Simulation summary

- Ag2S3Si [Cmc2_1]: DD-r²SCANH with spin-orbit coupling excess of the least direct gap over the band gap by DD-r2SCANH 0.41 eV